Crystal, Symmetry, Case, Functional, Remark, Result
tetragonal TiTaCN, "P4/mmm, tetragonal", -, GGA-PBEsol, -, K0 321 GPa
vacancy-ordered double perovskite Cs2SnBr6, -, -, HSE06@PBE, -, computed minimum direct band gap 2.463 eV
cubic Au2Na, "Fd-3m, cubic", -, PET-OMAD-S (machine-learned potential), -, longitudinal wave velocity of the polycrystalline aggregate 3.237 km s⁻¹; polycrystalline transverse sound velocity 1.593 km s⁻¹; Debye temperature (elastic) 197.0 K
trigonal SrMg2N2, "P-3m1, trigonal", -, r²SCAN, doubtful, effective mass of electrons 0.23 m_0
tetragonal NaMgGe, "P4/nmm, tetragonal", -, r²SCAN, -, mean atomic volume 23.6 Å^3/atom
cubic TaWTi2, "F-43m, cubic", using the TaWMo2 cell parameters, GGA-PBEsol, -, density of electronic states g(E) within roughly 0.2 eV on either side of the Fermi level 1.721 states/eV per atom; Fermi-surface average of vF 3.745 10⁵ m/s; largest single-site spin moment (m_max) 0.000 μ_B; intraband plasma frequency ωp (isotropic average) 7.017 eV; ρ0λ averaged over transport directions 4.319 10⁻¹⁶ Ω m²; spin polarisation near the Fermi level 0.09 %
cubic Mg3ZnO4, "Pm-3m, cubic", biaxially strained by -2% in the (001) plane, GGA-PBE, doubtful, orientationally averaged effective hole mass (harmonic average) 0.896 m_0
rhombohedral KLaS2, "R-3m, rhombohedral", -, rVV10, -, effective mass of electrons 0.65 m_0